## intermetallic Ni₃Ga₇ (No. 229), neutral vacancy on the nickel sublattice (V(Ni)), calculated in a cell of 40 atoms
SOGGA results
D(E) averaged from about 0.4 eV below to about 0.4 eV above EF: 0.250 states/eV per atom

## D019 Ti3Sn (P63/mmc), Mn substituting for Sn, 16.7% Mn
r2SCAN results
remark: doubtful: the cells may be in different spin or electronic states, so their differences needn't come from the stated change
D(E) averaged from about 0.4 eV below to about 0.4 eV above EF: 0.951 states/eV per atom